DFT results

At the LDA level, CuAg3Br4Cl4 (C2/m) (remark: doubtful) shows an excess enthalpy over a mechanical mixture of P2/m AgBrCl and P2/m CuBrCl of -0.944 meV/atom.